Calculated properties

r2SCAN meta-GGA gives a neutral Rb vacancy in Rb2MnF5 (P4/mmm) (32-atom cell, from the pure elements) a defect formation enthalpy ΔH_f of 4.6 eV.

r2SCAN meta-GGA predicts that In-site Ga (site 1 of 2) in Sr9In3O2 (#147) (1/9 substitution) has a unit-cell parameter a of 7.470 Å, a unit-cell edge length c of 9.149 Å, an average nearest-neighbor distance at the 12-coordinate dopant site of 3.700 Å and a ΔV/V (per-atom volumes) of -0.520 %.

GGA-PBEsol predicts that Ta2NbAl2 (#127) has a D(E) averaged from about 0.2 eV below to about 0.2 eV above E_F of 0.346 states/eV per atom, an arithmetic mean of the Voigt and Reuss shear moduli of 106.9 GPa, a Hill-averaged Young's modulus of 267.1 GPa, an elastic constant C11 of 299.1 GPa, an elastic constant C12 of 120.0 GPa and an elastic constant C13 of 124.1 GPa.

r2SCAN+rVV10 gives PdNiSb(1 1 0) (#216) (10.4 Å slab) a vacuum work function of 4.8 eV.

r2SCAN+SOC gives a neutral C monovacancy (next to 1 Mo, 3 Ta and 2 V) in Ta4VMoC4 (#2) (30-site supercell, all Δμ = 0 relative to the elemental phases) (remark: doubtful: it includes the strain energy of another functional's geometry) a defect formation enthalpy ΔH_f of 0.6 eV.

r2SCAN+SOC gives a neutral Y antisite on the Ga site in Y3CuGa2Al3 (#157) (27-site supercell, all Δμ = 0 relative to the elemental phases) (remark: doubtful: it includes the strain energy of another functional's geometry) a defect formation enthalpy ΔH_f of 3.9 eV.

mBEEF predicts that Ag substituting for V in CV2 (P-3m1) (1 in 18) (remark: doubtful: it includes the strain energy of another functional's geometry) has a ΔE_sub of 3.6 eV.

r2SCAN meta-GGA gives CoPd2(0 0 1) (#12) (17.8 Å slab) a surface energy of 1.4 J m⁻².